DFT results

| compound | symmetry | system | method | remark | result |
|---|---|---|---|---|---|
| wurtzite AlN | P63mc | Al on N's site, charge +2 | r2SCAN meta-GGA | such values missed their lab check | initial-state N 1s core-level binding energy shift relative to the pristine crystal for an atom 3.5 Å from the defect center 0.81 eV; initial-state N 1s core-level binding energy shift relative to the pristine crystal for an atom 4.5 Å from the defect center 1.93 eV |
| β-trisilicon tetranitride | - | Al–H defect pair (Al_{Si}–H_{i}), in the q = 0 charge state | r2SCAN meta-GGA | such values missed their lab check | initial-state N 1s core-level binding energy shift relative to the pristine crystal for an atom 2.7 Å from the defect center -0.85 eV; initial-state N 1s core-level binding energy shift relative to the pristine crystal for an atom 2.9 Å from the defect center 0.20 eV; initial-state N 1s core-level binding energy shift relative to the pristine crystal for an atom 3.3 Å from the defect center 0.20 eV; average change in silicon 2p binding energy from its perfect-crystal value for 2 atoms 3.3 Å from the defect center (initial-state approximation) 0.22 eV; initial-state Si 2p core-level binding energy shift relative to the pristine crystal for an atom 3.6 Å from the defect center -0.27 eV; initial-state Si 2p core-level binding energy shift relative to the pristine crystal for an atom 3.7 Å from the defect center -0.29 eV |
| wurtzite GaN | P63mc | Mg on Ga's site next to a vacancy of N, charge +2 | r2SCAN meta-GGA | such values missed their lab check | initial-state N 1s core-level binding energy shift relative to the pristine crystal, averaged over 2 atoms at 2.4 Å from the defect center (lower value of 2 inequivalent site types at that distance) 0.00 eV; initial-state N 1s core-level binding energy shift relative to the pristine crystal for an atom 2.4 Å from the defect center (higher value of 2 inequivalent site types at that distance) 0.08 eV; average change in nitrogen 1s binding energy from its perfect-crystal value for 3 atoms 3.4 Å from the defect center (initial-state approximation) 1.10 eV; average change in nitrogen 1s binding energy from its perfect-crystal value for 2 atoms 4.2 Å from the defect center (initial-state approximation) 1.12 eV |
| sinoite (disilicon dinitride oxide) | - | F–O defect pair (F_{O}–O_{N}), in the q = 0 charge state | r2SCAN meta-GGA | such values missed their lab check | initial-state N 1s core-level binding energy shift relative to the pristine crystal for an atom 2.0 Å from the defect center 0.04 eV; initial-state N 1s core-level binding energy shift relative to the pristine crystal for an atom 2.1 Å from the defect center 0.13 eV; initial-state O 1s core-level binding energy shift relative to the pristine crystal for an atom 2.3 Å from the defect center 0.61 eV; initial-state N 1s core-level binding energy shift relative to the pristine crystal for an atom 3.2 Å from the defect center 0.05 eV; initial-state N 1s core-level binding energy shift relative to the pristine crystal for an atom 3.3 Å from the defect center 0.12 eV; initial-state O 1s core-level binding energy shift relative to the pristine crystal for an atom 3.4 Å from the defect center 0.15 eV |
| cubic boron nitride | F-43m | C-on-N substitution (C_{N}), in the q = +1 charge state | r2SCAN meta-GGA | such values missed their lab check | initial-state N 1s ΔBE referenced to the defect-free host (1 atom, distance to defect center 2.5 Å, algebraic minimum over 2 nonequivalent sites at that distance) 0.68 eV; average initial-state N 1s core-level shift (CLS, binding-energy scale) from pristine bulk for 2 atoms in the shell 2.5 Å from the defect center, higher in value of the shell's 2 environments 0.77 eV; initial-state N 1s core-level binding energy shift relative to the pristine crystal, averaged over 6 atoms at 2.6 Å from the defect center (lower value of 2 inequivalent site types at that distance) 0.42 eV; average initial-state N 1s core-level shift (CLS, binding-energy scale) from pristine bulk for 2 atoms in the shell 2.6 Å from the defect center, higher in value of the shell's 2 environments 1.04 eV; initial-state N 1s core-level binding energy shift relative to the pristine crystal for an atom 2.7 Å from the defect center 0.98 eV |